Calculated properties

compound  system  theory  remark  C_Q(⁷¹Ga) [MHz]  asymmetry parameter η of the electric field gradient tensor
amorphous form of Ga2O3  Ga atom (bonded to 4 O; 2.25 Å from the defect) at interstitial H (charge -1; as a hydroxyl; nearest metals Ga at 2.3 Å, Ga at 2.5 Å, Ga at 2.7 Å, Ga at 2.8 Å and Ga at 3.0 Å)  r2SCAN  such values missed their lab check; a learned potential made the glass; metals trap two of the electrons; includes a lasting rearrangement of the glass  -24.6  0.74